Computed values

## WO3 (P-421m)
r2SCAN+rVV10 results
formation energy: -2.32 eV atom⁻¹
expt.: WO3 (yellow, P21/c): formation enthalpy = -840 kJ/mol (298 K)

## Zr3TiP2Se4 (Pm, no. 6)
r2SCAN+rVV10 results
remark: doubtful: it includes the strain energy of another functional's geometry
formation energy: -1.49 eV atom⁻¹

## Cd5S4Se (Imm2, no. 44)
DFT-PBEsol results
formation energy: -0.63 eV atom⁻¹

## Sn2SiS2Se4 (P3m1, no. 156)
PET-OMAD-S+D3(BJ) (machine-learned potential) results
formation energy: -0.41 eV atom⁻¹